- D022 NbPd₃, point defect Li_Pd (site 1 of 2), 3.7% Li-doped: r²SCAN density of states within about 0.4 eV of the Fermi energy 0.487 states/eV per atom
- Ta (space group Im-3m): HSEsol density of states within about 0.2 eV of the Fermi energy 1.061 states/eV per atom, average Fermi velocity 7.160 10⁵ m/s
- CdBr₂ (space group R-3m), ultrathin sheet, number of layers: 1: r²SCAN+rVV10 average electron effective mass 0.37 m_0
- Cd₃Zn₂HgO₆ (space group C2/m): HSE06 calculated VBM–CBM gap 0.45 eV
- PbGaBO4 (space group Pnma), neutral Ga vacancy, 28-atom cell: HSE06 calculated widest DOS gap near the Fermi level EF 2.487 eV, calculated HOMO-LUMO gap 0.000 eV, M_tot per cell 3 Bohr magnetons, largest on-site spin moment 0.659 Bohr magnetons
- MgZn₂S₃ (space group Cmc2₁), point defect V_Zn⁰, 48 atoms per supercell, pure elements as reference: r²SCAN ΔEf 4.96 eV
- Ac2O3 (space group P-3m1), S substituting for O (6-fold site), 1 in 27: HISS calculated widest DOS gap near the Fermi level EF 5.542 eV, calculated HOMO-LUMO gap 5.542 eV
- Ag₄Cu₃Al (space group R3m), (11-20) surface, 7.0 Å thick: HSE06 calculated VBM–CBM gap 0.00 eV
- Mn₅Ge₃ (space group Im-3m): TM (remark: doubtful: it includes the strain energy of another functional's geometry) formation energy -0.16 eV atom⁻¹
- Be₂Hg₅Te₇ (space group Cm), point defect V_Hg⁰ (site 4 of 5), 42 atoms per supercell, pure elements as reference: WC (remark: doubtful: it includes the strain energy of another functional's geometry) ΔEf 1.09 eV
- Mn₂Rh₃Ge, (010)-oriented film, around 13 Å in thickness, indices relative to the ordered structure's axes: HSEsol magnetic moment 1.61 μB/atom
- Ti2Te3 (space group R-3), neutral Ti vacancy (8-fold site), 30-atom cell, Te-rich: HSE06 (remark: doubtful: it includes the strain energy of another functional's geometry) ΔEf -1.06 eV
- Na₂SrThTe₄ (space group P2/m), point defect S_Te (next to 3 Na, 1 Sr and 2 Th), 1-in-16 replacement: MACE-MPA-0 (machine-learned potential) substitutional energy -0.82 eV
- Mg₂RuSn (space group P6₃/mmc): MACE-MPA-0 (machine-learned potential) shear modulus (VRH average) 30.33 GPa, polycrystalline Young's modulus (Hill) 80.31 GPa, C11 139.4 GPa, C12 102.9 GPa, C13 24.41 GPa, C33 124.7 GPa
- Hf₂ZrNi (space group P4/mmm): HSE06 density of states within about 0.2 eV of the Fermi energy 0.748 states/eV per atom, average Fermi velocity 3.558 10⁵ m/s
- TiCoNiZn (space group F-43m), (110) surface, 4.1 Å thick: r²SCAN average nearest-neighbor distance ⟨dNN⟩ 2.295 Å, vertical distance between the film's topmost and bottommost nuclei 2.359 Å, shortest interatomic distance 2.198 Å